PBEsol on HSE06 geometries gives Cu replacing La (Cu_La) in hexagonal La₂O₃ (charge -1, spin 1/2, about Cs symmetry, nucleus: La with 7 O at 2.35 to 2.77 Å, 3.31 Å from the atom with the most spin, mean of 2 alike) (remark: hardly checked against measurements for such a metal; the isotropic part lacks core polarization) an isotropic ¹³⁹La hyperfine coupling a of -6.45 MHz and an axial ¹³⁹La hyperfine coupling b (A∥ = a + 2b) of 1.17 MHz.